DFT results

formula	symmetry	functional	remark	magnetization M [μB per atom]	expt.
CsCuF5	No. 9	r2SCAN	-	0.14	-
Nd2Zn17	No. 166	r2SCAN	4f moments left out	0.00	-
YW2B6	No. 71	PBE	-	0.00	-
NaCl-type calcium selenide	-	r2SCAN+rVV10	-	0.00	-
Sn3Br2Cl4	Amm2	r2SCAN+rVV10	-	0.00	-
K2BN2	No. 139	r2SCAN	-	0.00	-
SnSbAsTe	No. 11	optB86b-vdW	-	0.00	-
CsBaI3	No. 63	r2SCAN+rVV10	-	0.00	-
NaSbS2	Fdd2	r2SCAN+rVV10	-	0.00	-
rubidium tetraselenotungstate	No. 62	HSEsol	-	0.00	-
ZrMoP	No. 189	r2SCAN	-	0.00	-
Mn3AlC	No. 221	PBE	-	0.77	saturation moment per atom 0.75 μB (cubic perovskite)
NaSrCdBi	F-43m	r2SCAN	-	0.00	-
ZnSi4P4Br2	No. 6	r2SCAN+rVV10	-	0.00	-
PbSO4	I41/a	r2SCAN	-	0.00	-
Fe2VF6	No. 12	r2SCAN+U	-	0.56	-
europium(III) bromide	No. 63	r2SCAN	-	1.50	-
K3NaH4	Pm-3m	r2SCAN	-	0.00	-
Tl2LuYTe4	No. 121	HSEsol	-	0.00	-
Tl2MgO4	No. 91	r2SCAN	-	0.00	-
Sr3La2Sn3	No. 193	r2SCAN	-	0.00	-
CeNi4Zn	No. 187	r2SCAN	-	0.03	-
Rb2IrN2	P-3m1	r2SCAN	-	0.00	-
CeSc3(BO3)4	R32	PBE	-	0.05	-